Calculated properties

optB88-vdW predicts that Al2S2Se [I4_1md] has a formation energy of -1.21 eV atom⁻¹.

BEEF-vdW gives MgBeGe2As4 [I-4] a formation energy of -0.18 eV atom⁻¹.

SCAN predicts that Sc6N3SO2 [C2/m] (remark: doubtful: it includes the strain energy of another functional's geometry) has a formation energy of -2.52 eV atom⁻¹.

DFT-HSE06 gives In3GaS4Te2 [P1] a formation energy of -0.58 eV atom⁻¹.

DFT-HSE06 gives W2CuNi [Pmm2] a formation energy of 0.35 eV atom⁻¹.

DFT (LDA) gives Zr8AlIn [P4/m] a formation energy of -0.21 eV atom⁻¹.

DFT-r2SCAN predicts that ScLiZnAl [F-43m] has a formation energy of -0.33 eV atom⁻¹.

vdW-DF-cx predicts that RbKPdC2 [P3m1] has a formation energy of 0.02 eV atom⁻¹.

r2SCAN+rVV10 predicts that Zr2TiAu [P4/mmm] has a formation energy of -0.31 eV atom⁻¹.

DFT-PBEsol predicts that HfPtSi [Pnma] has a formation energy of -1.18 eV atom⁻¹.

SCAN+rVV10 predicts that In3GaPSb3 [Amm2] has a formation energy of -0.10 eV atom⁻¹.

mBEEF predicts that LaSc2NC2 [P-3m1] has a formation energy of -0.49 eV atom⁻¹.